DFT results

Within HSE06, TiMo3Ru4 (P-6m2) is found to have a ΔE_f of 0.04 eV/atom.

Fr3ScF6 (I4/m) was studied in r²SCAN, where its ΔE_f equals -3.50 eV/atom.

Within GGA-PBEsol, Bi1 Hg1 Na1 S4 (I4̄) is found to have a ΔE_f of -0.19 eV/atom.

Within LDA, ReGa (P213) is found to have a ΔE_f of 0.15 eV/atom.

Within HSE06, Ag1 B1 Cu1 Ga1 O4 (I4̄) is found to have a ΔE_f of -1.41 eV/atom.

Al4 Cd1 N4 Te1 (R3m) was studied in LDA, where its ΔE_f equals -1.24 eV/atom.

Ca1 Ga1 Ni2 Si1 (I4mm) was studied in r²SCAN, where its ΔE_f equals -0.55 eV/atom.

Within GGA-PBEsol, Ge1 S1 Se1 Sn1 (Pmmn) is found to have a ΔE_f of -0.35 eV/atom.